Relaxed structures from a DFT study of these cases:
- cleavage on the (10-10) plane of GaP (P63mc); wurtzite structure
- the (10-10) surface of GaP (P63mc); wurtzite structure, cut between atomic planes 2.22 Å apart, with Ga and P outermost on both sides

They can include metastable forms, forms that only their symmetry keeps from distorting, and reference structures, such as a clean host or a free molecule. Many lattices were held, and may come from another functional. Learned potentials proposed many of the starting structures, and made any amorphous part.

The crystal (GaP), relaxed in r2SCAN with the lattice free:
{"group": "P6_3mc", "cell": {"a": 3.843, "c": 6.337}, "sites": [["Ga", "2b", "1/3", "2/3", 0.0016], ["P", "2b", "1/3", "2/3", 0.3754]]}

A slab (12 Ga and 12 P atoms), relaxed in r2SCAN with the first 8 atoms held:
24
Lattice="3.8428 0 0 0 6.337 0 0 0 30.2" pbc="T T F"
P 0.002 3.958 12.906
Ga 0.002 6.327 12.906
P 1.924 0.79 14.015
Ga 1.924 3.158 14.015
P 1.924 3.958 16.234
Ga 1.924 6.327 16.234
P 0.002 0.79 17.343
Ga 0.002 3.158 17.343
P 0.002 3.86 6.048
Ga 0.002 6.004 6.713
P 1.924 0.823 7.341
Ga 1.924 3.246 7.267
P 1.924 3.954 9.55
Ga 1.924 6.321 9.6
P 0.002 0.806 10.689
Ga 0.002 3.184 10.672
Ga 0.002 0.011 19.577
P 0.002 3.97 19.557
Ga 1.924 3.143 20.636
P 1.924 0.778 20.699
P 1.924 3.984 22.895
Ga 1.924 0.069 22.985
Ga 0.002 2.825 23.515
P 0.002 0.687 24.2

The crystal (GaP), relaxed in PBEsol with the lattice free:
{"group": "P6_3mc", "cell": {"a": 3.835, "c": 6.322}, "sites": [["Ga", "2b", "1/3", "2/3", 0.0016], ["P", "2b", "1/3", "2/3", 0.3754]]}
